Within r2SCAN+rVV10, an MFM capacitor at V = 0 (film: Pca21 ZrO2 (001), both electrodes: W (110)) (8 cation planes thick, bcc W strained to fit the film, abrupt single-domain model, polarization counted from cubic fluorite, with 1/2 O removed and 1/2 F added for each outermost cation at its top interface, polarized away from the top interface) (remark: the same calculation in HSE06 missed its lab check) is found to have an electron barrier (interface that the polarization points away from) of 1.41 eV, an electron barrier (interface that the polarization points toward) of 1.91 eV, a hole barrier (interface that the polarization points away from) of 3.01 eV and a hole barrier (interface that the polarization points toward) of 2.50 eV.